Compound & Symmetry & Functional & Bulk modulus K under hydrostatic loading [GPa] \\
\hline
ZnCo$_2$O$_3$(O$_2$) & #12 & r2SCAN, under hydrostatic pressure & 118 \\
V$_3$MoO$_6$ & #146 & r2SCAN+U, under hydrostatic pressure & 216.1 \\